DFT results

compound, space group, functional, result
rhombohedral Y3Ni7Si2, R-3m, r2SCAN meta-GGA, interband ε2 (0.5 eV) 70; interband ε2 (0.75 eV) 54; interband ε2 (1 eV) 39; interband ε2 (1.25 eV) 28; interband ε2 (1.5 eV) 26; interband ε2 (2 eV) 19
trigonal Sc2MgCu3, P-3m1, r2SCAN meta-GGA, interband ε2 (0.5 eV) 117; interband ε2 (0.75 eV) 37; interband ε2 (1 eV) 16; interband ε2 (1.25 eV) 11; interband ε2 (1.5 eV) 8.9; interband ε2 (2 eV) 7.1
tetragonal Hf2NiSi2, P4/mbm, r2SCAN meta-GGA, interband ε2 (3 eV) 15; interband ε2 (5 eV) 9.9
tetragonal ordered Ta2Ge0.5Si0.5, P4/mcc, r2SCAN meta-GGA, interband ε2 (0.5 eV) 61; interband ε2 (0.75 eV) 40; interband ε2 (1 eV) 33; interband ε2 (1.25 eV) 24; interband ε2 (1.5 eV) 22; interband ε2 (2 eV) 21
hexagonal HfRuGa, P-62m, r2SCAN meta-GGA, interband ε2 (0.5 eV) 67; interband ε2 (0.75 eV) 31; interband ε2 (1 eV) 31; interband ε2 (1.25 eV) 27; interband ε2 (1.5 eV) 22; interband ε2 (2 eV) 12
trigonal Y3Bi2S, P-3m1, r2SCAN+rVV10, interband ε2 (3 eV) 11; interband ε2 (5 eV) 8.4
hexagonal CaMgNi3B, P6/mmm, r2SCAN meta-GGA, interband ε2 (3 eV) 8.0; interband ε2 (5 eV) 5.2
SnNbSe2, P63/mmc, r2SCAN meta-GGA, interband ε2 (0.5 eV) 39; interband ε2 (0.75 eV) 13; interband ε2 (1 eV) 11; interband ε2 (1.25 eV) 8.5; interband ε2 (1.5 eV) 11; interband ε2 (2 eV) 10